Simulation summary

Mg$_4$PdAu$_3$ (0001) [R$\bar{3}$m] (half a layer of Au termination above Mg, Au and Mg) was studied in r²SCAN, where its work function Φ equals 3.86 eV.
The (110) surface of pyrite-type PtSb2 [Pa-3] (ending in half a plane of Sb over PtSb) was studied in r²SCAN, where its work function Φ equals 4.61 eV.
Within r²SCAN, La$_3$Pd$_2$ZnIn$_3$ (10$\bar{1}$0) [P$\bar{6}$2m] (half a layer of LaZnIn termination above In) is found to have a work function Φ of 3.55 eV.
Ti$_3$NiAl$_2$O (1 1 1) [Fd$\bar{3}$m] (half a layer of Ti termination above 3 Al) was studied in r²SCAN, where its work function Φ equals 3.36 eV.
CaMg$_4$Au (1 0 1) [Pmma] (Ca termination above Mg) was studied in r²SCAN, where its work function Φ equals 3.05 eV.
NiGaCr$_4$Se$_8$ (1 1 1) [F$\bar{4}$3m] (half a layer of Cr termination above Ni) was studied in r²SCAN, where its work function Φ equals 5.15 eV.
NiPt (10$\bar{1}$1) [R$\bar{3}$m] (Ni termination above Pt) was studied in r²SCAN, where its work function Φ equals 4.73 eV.
LaFeRhGe$_2$ (1 0 1) [I$\bar{4}$m2] (half a layer of La termination above Rh) was studied in r²SCAN, where its work function Φ equals 2.95 eV.
CoPd$_3$Cu$_2$ (1 0 0) [P4/mmm] (half a layer of Pd termination above CoCu$_2$) was studied in r²SCAN, where its work function Φ equals 4.51 eV.
BiHgN (0 1 0) [P$\bar{1}$] (half a layer of N termination above Bi$_2$Hg) was studied in r²SCAN+rVV10, where its work function Φ equals 3.70 eV.
Within r²SCAN, ZrRhGa (10$\bar{1}$0) [P$\bar{6}$2m] (Ga termination above Rh) is found to have a work function Φ of 4.58 eV.
CaNi$_2$Si (0001) [P6$_3$/mmc] (Ni termination above Si) was studied in r²SCAN, where its work function Φ equals 4.97 eV.
The (111) surface of Ru2HfSi [Fm-3m] (ending in half a plane of Ru over Si) was studied in r²SCAN, where its work function Φ equals 4.66 eV.
La$_2$Ni$_2$In (0 1 0) [Pbam] (La termination above Ni) was studied in r²SCAN, where its work function Φ equals 2.52 eV.
The (10-10) surface of Ba3Sc2TaO9 [P-3m1] (ending in BaScO over 2 O and BaTaO) was studied in r²SCAN, where its work function Φ equals 2.06 eV.
TiNb$_4$In (1 1 0) [Cmmm] (half a layer of In termination above Nb) was studied in r²SCAN, where its work function Φ equals 4.16 eV.
Within r²SCAN, the (211) surface of Hf4FeCo [I422] (ending in Co over Hf) is found to have a work function Φ of 4.03 eV.
Within r²SCAN, Li$_2$Nd$_2$Si$_3$ (0 1 0) [Cmcm] (2 Li termination above Si) is found to have a work function Φ of 3.21 eV.
Within r²SCAN, Y$_3$Ir$_2$PdSn$_3$ (10$\bar{1}$0) [P$\bar{6}$2m] (half a layer of YPdSn termination above Sn) is found to have a work function Φ of 3.84 eV.
W$_2$CoB$_2$ (0 0 1) [Immm] (half a layer of CoB$_2$ termination above W) was studied in r²SCAN, where its work function Φ equals 5.25 eV.
Within r²SCAN, AuSn (1 0 0) [Pnma] (Au termination above Sn) is found to have a work function Φ of 4.39 eV.
La$_9$In$_3$C$_2$ (10$\bar{1}$0) [P$\bar{3}$m1] (2 La termination above LaInC, 2 La and LaInC) was studied in r²SCAN, where its work function Φ equals 2.60 eV.
Within r²SCAN, the (110) surface of MoSi2-type FeAl2 [I4/mmm] (ending in FeAl2 over FeAl2) is found to have a work function Φ of 4.58 eV.
Within r²SCAN, MgAg$_3$Zn$_4$ (1 1 4) [Immm] (MgAg$_3$Zn$_4$ termination above MgAg$_3$Zn$_4$) is found to have a work function Φ of 4.44 eV.